Simulation summary

- tetragonal (P42/nmc) HfO2 with N on 3.12% of the anion sites and compensating vacancies on 1.56% of the O sites, clamped to the polar phase's (111) plane at +2% biaxial strain, in its own lowest orientation, Hf32O61N2 cell: HSE06 on r2SCAN+rVV10 geometries (remark: not checked against measurements; the tetragonal cell is distorted, and is tetragonal only on average) theoretical band gap (counting any defect levels) 5.47 eV
- beta-silicon nitride, Fe on the Si site (Fe_Si), charge 0, spin 2, about Cs symmetry, nucleus: N with 2 Si at 1.73 Å and 1 Fe at 1.83 Å, 1.83 Å from the atom with the most spin: PBEsol on HSE06 geometries (remark: the ground state is unsure) isotropic ¹⁴N hyperfine coupling a 3.23 MHz, axial ¹⁴N hyperfine coupling b (A∥ = a + 2b) 1.91 MHz, quadrupole coupling eQVzz/h of ¹⁴N -1.26 MHz, net spin on the atom (in its Voronoi cell) 0.201 electrons